First-principles data

Calculations on rhombohedral manganese(III) oxide (Mn2O3) (space group R-3) with r2SCAN+U yield a CBM effective mass of 1.70 m₀.
With r2SCAN+rVV10, we obtain for monoclinic Ba6Bi2PN (space group P2_1/c) a n(P 3p) per atom summed over filled states of 4.9, an occupied P 3p band centre relative to the VBM of -0.92 eV, a n(N 2p) per atom summed over filled states of 4.8 and an occupied N 2p band centre relative to the VBM of -0.94 eV.